Simulation summary

baddeleyite-type HfO2, substitutional fluorine impurity at the oxygen site neighboring a substitutional calcium impurity at the hafnium site by r²SCAN (remark: the host may rearrange around Ca_Hf–F_O(+1); the host may rearrange around Ca_Hf(0)) -> association energy (Ca(Hf)[0] + F(O)[+1] → (Ca(Hf)-F(O))[+1], energy cost of separating the pair) 0.45 eV